NbP2 (C2/m, #12) by PBEsol → min. optical phonon freq. at Γ (imag. as negative) 165.5 cm^-1
SnO2 (Pbca) by r²SCAN → ε_s 10 [measured: SnO2 (cassiterite, P42/mnm): static permittivity 14 (natural mineral, dielectric-liquid separation method)]